Crystal	Symmetry	Method	Heat of formation [eV atom⁻¹]
tetragonal CaNi2AlGa	#119	r²SCAN	-0.4